## reaction Al(C2H5)2(acac)* → Al(C2H5)(acac)* + C2H5* on Al/Ru-terminated RuAl(110), acac: acetylacetonate
rev-vdW-DF2 results
Al-C distance in the transition state (breaking bond): 2.60 Å
magnitude of the transition state's imaginary frequency (rigid slab): 122 cm-1
net Bader charge on the adsorbate in the transition state: -0.95 e
zero-point correction to the forward barrier: -0.03 eV